Calculated properties

Ag1 Al2 Cu2 Rh3 (space group Pmmm) | AM05 (remark: doubtful: it includes the strain energy of another functional's geometry) | ΔH_f -0.43 eV atom⁻¹
At2 C1 La2 (space group P-3m1) | rev-vdW-DF2 | ΔH_f -0.92 eV atom⁻¹
Fr2 H4 Ni1 (space group I4/mmm) | PET-MAD-S 1.6 (machine-learned potential) (remark: without LO-TO splitting) | highest phonon wavenumber at q = 0 (without LO–TO splitting) 1876 cm⁻¹
Cd1 Se1 Te4 Zn4 (space group Cm) | SevenNet-l3i5 (machine-learned potential) | polycrystalline shear modulus in the Voigt-Reuss-Hill approximation 17.53 GPa | Young's modulus (Voigt–Reuss–Hill average) 46.29 GPa | stiffness matrix element C11 71.20 GPa | stiffness matrix element C12 31.37 GPa | stiffness matrix element C13 25.72 GPa | stiffness matrix element C33 77.88 GPa